{"formula": "monoclinic Ge2P2S6", "sg": "Pc, No. 7", "case": "H interstitial (H_{i})", "xc": "r2SCAN+rVV10 with HSE06 band edges", "transition level above valence band (+1/-1) [eV]": 1.45, "transition level below conduction band (+1/-1) [eV]": 1.45}
{"formula": "triclinic C17H17ClN2O3", "sg": "P-1, No. 2", "case": "Cl vacancy defect (Vac_{Cl})", "xc": "r2SCAN+rVV10 with HSE06 band edges", "remark": "Its formation energy is below zero at every Fermi level, so either the crystal takes up this defect in bulk, or a competing phase that would limit it isn't listed", "transition level above valence band (0/-1) [eV]": 2.35, "transition level below conduction band (0/-1) [eV]": 1.13}
{"formula": "RbNbO3", "sg": "P4mm", "case": "C on O's site, site 2c at 0.5 0 0.6", "xc": "HSE06", "transition level above valence band (+4/+3) [eV]": 2.01, "transition level below conduction band (+4/+3) [eV]": 1.05, "transition level above valence band (-1/-2) [eV]": 2.55, "transition level below conduction band (-1/-2) [eV]": 0.51}
{"formula": "orthorhombic CdNaAs", "sg": "Pnma, No. 62", "case": "Na self-interstitial (Na_{i})", "xc": "r2SCAN with HSE06 band edges", "transition level above valence band (+1/0) [eV]": 0.23, "transition level below conduction band (+1/0) [eV]": 0.00}
{"formula": "CdSiSb2", "sg": "I-42d", "case": "Sb vacancy", "xc": "DD-RSH-CAM", "remark": "further charges may be stable", "transition level above valence band (0/-1) [eV]": 0.01, "transition level below conduction band (0/-1) [eV]": 0.93}
{"formula": "monoclinic Mo4Y2O15", "sg": "P2_1/c, No. 14", "case": "O vacancy defect (Vac_{O}), site 4e at 0.28 0.65 0.08", "xc": "r2SCAN with HSE06 band edges", "remark": "further charges may be stable", "transition level above valence band (+2/+1) [eV]": 2.85, "transition level below conduction band (+2/+1) [eV]": 1.95}
{"formula": "tetragonal Ga2CaSe4", "sg": "I422, No. 97", "case": "Ca vacancy defect (Vac_{Ca})", "xc": "r2SCAN+rVV10 with HSE06 band edges", "transition level above valence band (0/-1) [eV]": 0.45, "transition level below conduction band (0/-1) [eV]": 2.18, "transition level above valence band (-1/-2) [eV]": 0.64, "transition level below conduction band (-1/-2) [eV]": 1.99}
{"formula": "orthorhombic MgTe2O5", "sg": "Pbcn, No. 60", "case": "substitutional C on the O site (C_{O}), site 4c at 0 0.44 0.25", "xc": "HSE06", "remark": "further charges may be stable", "transition level above valence band (+4/+2) [eV]": 0.45, "transition level below conduction band (+4/+2) [eV]": 2.91, "transition level above valence band (+2/-2) [eV]": 1.30, "transition level below conduction band (+2/-2) [eV]": 2.07}